Calculated properties

We ran r2SCAN molecular dynamics on the O recoil in MgO (space group Fm-3m) (bonded to 6 Mg, 184-atom cell at 0 K, kicked along [0.63 1 -0.58], 40° from pointing at a bonded neighbour, on a line that passes 0.9 Å from the Mg atom 3.5 Å ahead) and found that its max. KE of any other atom (E_PKA = 11.9 eV) is 1.1 eV, its max. KE of any other atom (E_PKA = 14.3 eV) is 1.3 eV, its max. KE of any other atom (E_PKA = 17.2 eV) is 1.6 eV, its max. KE of any other atom (E_PKA = 20.6 eV) is 1.9 eV, its max. KE of any other atom (E_PKA = 24.8 eV) is 4.1 eV and its max. KE of any other atom (E_PKA = 29.7 eV) is 8.7 eV.
We ran ωB97M-V//r2SCAN+rVV10 on the reaction CH3* + H* → CH4(g) (recombinative desorption) at two bonded surface atoms (Ga-CH3 and N-H) on otherwise adsorbate-free Al0.5Ga0.5N(10-10) surface (1.27 nm² cell) (remark: not checked against measurements; one random arrangement of the alloy) and found that its reaction energy to the separated products is 1.71 eV, its energy of reaction to the adsorbed products (desorption not included) is 1.42 eV and its energy required to desorb the gaseous product is 0.30 eV.
We ran HSE06 on an Al substitutional on Zn in zinc-blende ZnS (space group F-43m) (remark: this method missed its lab check) and found that its upper limit of the stable charge-state range is 1 e and its minimum stable charge q_min is 0.00 e.
We ran r2SCAN+rVV10 on the reaction N-SiMe(NMe2)2* + NH3 → N-SiMe(NH2)(NMe2)* + HNMe2 (co-reactant's ligand exchange; following N-H* + SiMe(NMe2)3 → N-SiMe(NMe2)2* + HNMe2; the grafted Si is bonded to one NH of the surface) on β-Si3N4(0001) with 6.0 NH2 and 6.0 NH per nm² (1.50 nm² cell) and found that its zero-point energy correction to the activation barrier from the adsorbed state is -0.06 eV, its zero-point energy of the transition state relative to that of the isolated reactants is 0.00 eV, its vibrational zero-point contribution to the adsorption energy ΔE_ads in the pre-reaction complex is 0.06 eV and its zero-point vibrational energy (ZPVE) correction to the energy of reaction, from separated reactants to separated products is 0.11 eV.
When interstitial Nb diffusion in TiAlN2 (space group I4_1/amd) (an ordered alloy) is calculated with optB86b-vdW on r2SCAN geometries (remark: not checked against measurements; a lower path may be missing), the migration energy for three-dimensional diffusion is 3.19 eV and the highest saddle-point energy along the Nb diffusion path relative to bulk Nb is 11.49 eV.
When the Σ5 (210)[001] symmetric tilt GB in CsCl-type RuAl with Mn on Ru sites (0.84 solute atoms per nm²) is calculated with LDA + Landauer transport (remark: the same calculation in r2SCAN missed its lab check on pure metals' clean boundaries; what a magnetic solute adds depends strongly on the functional; may not be converged), the specific resistance of the spin-up channel is 3.64 fΩ m² and the spin-down RA product is 3.69 fΩ m².
We ran ωB97X-D3(BJ) on gaseous Fe(CO)3(thf)⁺ (quartet, cation of: tricarbonyl(tetrahydrofuran)iron) (remark: a ground state's spin is unsure) and found that its Fe–C distance (center to ligand) is 2.005 Å, its Fe–O distance (center to ligand) is 2.016 Å, its smallest C–Fe–C bond angle is 109 degrees, its largest ∠C–Fe–C is 110 degrees, its smallest ∠(C–Fe–O) is 108 degrees and its largest ∠C–Fe–O is 113 degrees.
We ran PBEsol on a defect pair of O in an interstitial position and F in an interstitial position in alpha-Ge (at the measured lattice, charge +1, Cs symmetry, local vibrational mode: the 2nd highest of 4) and found that its harmonic mode frequency ω (64-site supercell, Brillouin zone sampled at one point) is 527 1/cm.
We ran PW6B95-D3(BJ)//ωB97X-D3(BJ) on the protolytic elimination of CH4 from AlH(CH3)2 + PH3 to form AlH(CH3)(PH2) in the gas phase and found that its enthalpy change from reactants to products at 298 K is -52.7 kJ mol⁻¹.
We ran HSE06 ΔSCF on r2SCAN+rVV10 geometries on a C atom (bonded to 3 H and C; 3.6 Å above the adsorbate-free surface's top heavy atom) of intact adsorbed AlEt3 on dehydrated amorphous SiO2 surface exposing strained silicon atoms and bearing 1.4 free OH groups per square nanometer (coverage 0.69 per nm²) (remark: not checked against measurements; one small patch, and a learned potential made the glass; the surface is metastable, as it has a lower form; at best metastable, as a reacted form is lower) and found that its shift in carbon 1s binding energy from that of carbon bonded to 3 H and one C in the gas-phase AlEt3 monomer is -0.81 eV.
When the removal of one surface atom as CCl(g) on bare 2×1-reconstructed diamond(100), dimers symmetric, following chlorine adsorption to 11.9 × 10¹⁴ cm⁻² (1.01 nm² cell) is calculated with rev-vdW-DF2//r2SCAN+rVV10 (remark: not checked against measurements; an upper bound; r2SCAN+rVV10's magnetism here may be an artefact), the lowest-energy removal cost among the sites examined, any ligands taken off the surface is 6.68 eV.
When SiHCl2 adsorbed on (112)-oriented, Si-terminated tetragonal WSi2 after prior adsorption of 14.5 F atoms/nm² (1.24 nm² cell) is calculated with optB88-vdW//rev-vdW-DF2 (remark: the same calculation in rev-vdW-DF2 missed its lab check on clean surfaces; the surface itself rearranges; the layer rearranges into a higher form than its reference, and a lower one may exist; the layer has a lower arrangement that the search missed; may include a further rebuilding of the surface), the formation energy relative to HCl(g), SiH4(g) and H2(g) is -1.83 eV.
We ran rev-vdW-DF2 on an ordered monolayer of the phosphonic acid C18H39O3P (R-PO(OH)2 → RPO3H* + H*, R = octadecyl, H* on a surface anion) on clean α-Al2O3(1-102) surface (2.74 molecules per nm², 2 per cell) (remark: protons moved, so the layer isn't quite the equation's product) and found that its number of gauche dihedrals in the tail chains is 0 per cell, its average number of molecule–surface bonds is 2 per molecule and its average O–Al bond length (molecule–surface) is 1.83 Å.
When a Mn substitutional on Ti in anatase TiO2 (space group I4_1/amd) (net spin 2 μB at charge +1 and 3 μB at charge 0) is calculated with r2SCAN (remark: the same atoms are lower as another defect; the spin is unsure; may be a broken-symmetry spin state; the host also self-traps holes; from an extrapolated curve; such barriers missed their lab check, and real ones can be far lower), the height of the crossing point above the initial-state minimum in the configuration coordinate diagram, hole capture at q = 0 is 0.17 eV and the hole capture barrier from Marcus theory (initial charge state 0) is 0.18 eV.
We ran transition-state theory on r2SCAN+rVV10 on the reaction Si-O + NH3 → Si-NH2 + H-O of one molecule with one Si-O bond in Hf2Si2O5N2 with an amorphous structure (at one 1.6 Å bond picked as typical, with the attacked Si bonded to 2 O and 2 N, and the leaving O to 1 Si and 2 Hf at angles of 94° and 154° to the bond) (remark: not checked against measurements; a learned potential made the glass; other bonds change too; the search is unsure in glasses with a metal; the highest of 3 saddles; includes the molecule's move from another atom, where it may react more easily; rough, as the saddle's unstable mode wasn't resolved; a higher saddle may lie on the way; no tunnelling or back reaction) and found that its log₁₀ of the elementary-step rate constant in s⁻¹ once the molecule has reached the bond, at 400 °C is -3.6 and its log₁₀ of the elementary-step rate constant in s⁻¹ once the molecule has reached the bond, at 900 °C is 3.3.
When interstitial Cl diffusion in Mo3Si (space group Pm-3n) is calculated with r2SCAN+rVV10 on rescaled r2SCAN geometries (remark: not checked against measurements; one hop wasn't confirmed by a DFT saddle, so a barrier may be higher), the activation barrier for 3D migration neglecting zero-point vibrational energy is 0.29 eV and the energy barrier to diffusion in 3D with zero-point vibrational energy from r2SCAN is 0.28 eV.